[PBEsol on HSE06 geometries] tetragonal O3SrTi, Cr_Ti defect, charge 0, spin 1, about C1 symmetry, nucleus: Cr with 6 O at 1.80 to 2.01 Å, part of the defect and with the most spin (remark: not checked against measurements; some of the distortion may be the host's own): ⁵³Cr quadrupole coupling constant = 20.6 MHz